Computed values

TaNbRh2Pt2Zn2 in C222 was studied in SevenNet-l3i5 (machine-learned potential), where its shear modulus (VRH average) equals 51.02 GPa, its Hill-averaged Young's modulus equals 141.2 GPa, its Poisson's ratio νH in the Hill approximation equals 0.383, its isotropic aggregate VP equals 4.469 km/s, its polycrystalline shear wave velocity equals 1.944 km/s and its Debye characteristic temperature from elastic data equals 262.8 K.
RhAs2 in P21/c was studied in PET-OMAD-S (machine-learned potential), where its shear modulus (VRH average) equals 74.73 GPa, its Hill-averaged Young's modulus equals 189.4 GPa, its Poisson's ratio νH in the Hill approximation equals 0.267, its isotropic aggregate VP equals 5.378 km/s, its polycrystalline shear wave velocity equals 3.031 km/s and its Debye characteristic temperature from elastic data equals 388.9 K.
Within PET-OMAD-S (machine-learned potential), cubic MgO2 is found to have a shear modulus (VRH average) of 84.25 GPa, a Hill-averaged Young's modulus of 208.2 GPa, a C11 of 241.4 GPa, a C12 of 76.36 GPa, a C44 of 85.42 GPa and a Poisson's ratio νH in the Hill approximation of 0.236.
Cs3La3TeS5 in Cm was studied in MACE-MPA-0 (machine-learned potential), where its shear modulus (VRH average) equals 12.28 GPa, its Hill-averaged Young's modulus equals 32.33 GPa, its highest Γ-point phonon frequency of the simulation cell equals 218.6 cm^-1, its E_mix (ref. CsLaTe2 and CsLaS2, both R3m) equals 17.62 meV/atom, its Poisson's ratio νH in the Hill approximation equals 0.316 and its isotropic aggregate VP equals 3.244 km/s.
ScInN2 in P4/nmm was studied in SevenNet-0 (machine-learned potential), where its shear modulus (VRH average) equals 91.49 GPa, its Hill-averaged Young's modulus equals 234.8 GPa, its C11 equals 323.9 GPa, its C12 equals 101.0 GPa, its C13 equals 131.1 GPa and its C33 equals 253.7 GPa.
Within MACE-MPA-0 (machine-learned potential), PdPtNi2GeSi in P4mm is found to have a shear modulus (VRH average) of 36.23 GPa, a Hill-averaged Young's modulus of 101.4 GPa, a C11 of 189.8 GPa, a C12 of 162.4 GPa, a C13 of 133.9 GPa and a C33 of 274.6 GPa.
Within PBEsol, ordered In0.8Al0.2As in R3m is found to have a shear modulus (VRH average) of 28.25 GPa, a Hill-averaged Young's modulus of 72.94 GPa, a C11 of 101.2 GPa, a C12 of 39.59 GPa, a C13 of 33.08 GPa and a C33 of 109.5 GPa.
Ac3LuO6 in Cm was studied in r2SCAN, where its shear modulus (VRH average) equals 36.53 GPa, its Hill-averaged Young's modulus equals 95.48 GPa, its highest Γ-point phonon frequency of the simulation cell equals 543.3 cm^-1, its E_mix (ref. Ac2O3 and Lu2O3, both P-3m1) equals 54.58 meV/atom, its Poisson's ratio νH in the Hill approximation equals 0.307 and its isotropic aggregate VP equals 3.799 km/s.
Within PET-OMat-S (machine-learned potential), Pt2NiIn in P4/mmm is found to have a shear modulus (VRH average) of 61.47 GPa, a Hill-averaged Young's modulus of 165.3 GPa, a C11 of 231.8 GPa, a C12 of 151.0 GPa, a C13 of 147.5 GPa and a C33 of 235.7 GPa.
ScGaAl2N4 in R3m was studied in PET-OMAD-S+D3(BJ) (machine-learned potential), where its shear modulus (VRH average) equals 70.51 GPa, its Hill-averaged Young's modulus equals 187.2 GPa, its C11 equals 313.6 GPa, its C12 equals 124.2 GPa, its C13 equals 95.60 GPa and its C33 equals 371.4 GPa.
W2AlInO8 in Cm was studied in HISS, where its shear modulus (VRH average) equals 125.0 GPa, its Hill-averaged Young's modulus equals 321.0 GPa, its highest Γ-point phonon frequency of the simulation cell equals 911.6 cm^-1, its Poisson's ratio νH in the Hill approximation equals 0.284, its isotropic aggregate VP equals 7.079 km/s and its polycrystalline shear wave velocity equals 3.886 km/s.
Within PBE0, Ca3AlGa2Si2TaO14 in C2 is found to have a shear modulus (VRH average) of 42.16 GPa, a Hill-averaged Young's modulus of 112.1 GPa, a highest Γ-point phonon frequency of the simulation cell of 1008 cm^-1, a Poisson's ratio νH in the Hill approximation of 0.329, an isotropic aggregate VP of 6.126 km/s and a polycrystalline shear wave velocity of 3.091 km/s.